DFT results

With HISS, we obtain for orthorhombic ordered Nb$_{0.5}$Ta$_{0.5}$B [Pmc2$_1$] a calculated band gap of 0.00 eV.
With HSE06, we obtain for cubic barium aluminum niobate [Fm$\bar{3}$m] a calculated smallest direct gap of 4.601 eV, a shear modulus (Hill average) of 104.0 GPa, a Young's modulus (Hill average) of 260.7 GPa, an elastic constant C11 of 267.1 GPa, an elastic constant C12 of 130.6 GPa and an elastic constant C44 of 137.9 GPa.
Calculations on tetragonal CaAgSi$_3$ [I4mm] with r2SCAN+SOC yield an energy of formation of -0.14 eV/atom.
Calculations on monoclinic Zn$_2$Cd$_2$SeTe$_3$ [C2] with TASK yield a calculated band gap of 2.07 eV.